Within r2SCAN meta-GGA, HfO2 (Pca2_1) (polar orthorhombic, shortest axis b and longest a, shear system (001)[010], other five stress components relaxed) is found to have a minimum acoustic wave modulus ρv_min² (10.5% shear strain) of 48.3 GPa.